Computed values

## (11-20) rhombohedral Sm2Mn2Co15 surface [R-3m, rhombohedral]
r2SCAN results
surface energy: 2.09 J/m²

## monoclinic LaNi2Ag3Sb4 [Cm, monoclinic], treated as non-magnetic
r²SCAN+rVV10 results
volume: 21.2 Å³ per atom